Simulation summary

| Crystal | Symmetry | Case | Method | Principal component of the electric field gradient at the manganese nucleus [10²¹ V/m²] | EFG asymmetry parameter η at Mn | Magnitude of eQV_zz/h for ⁵⁵Mn [MHz] | Highest ⁵⁵Mn NQR frequency [MHz] |
|---|---|---|---|---|---|---|---|
| Mn2Rh4Se3S5 | R3m | element: Mn | r2SCAN | -3.03 | 0.00 | 24.20 | 7.26 |